{"formula": "diamond cubic Si", "sg": "#227", "case": "nitrogen-tin pair (N_Si–Sn_Si), charge 0, spin 1/2, about C3v symmetry, nucleus: Si with 4 Si at 2.35 to 2.37 Å, 7.63 Å from the atom with the most spin, mean of 3 alike", "xc": "DD-PBE0 on HSE06 geometries", "remark": "rough, as it's sensitive to the k-mesh; the isotropic part lacks core polarization", "²⁹Si isotropic hyperfine coupling constant [MHz]": -10.9, "silicon-29 dipolar hyperfine coupling constant (A∥ − A_iso)/2 [MHz]": -0.48}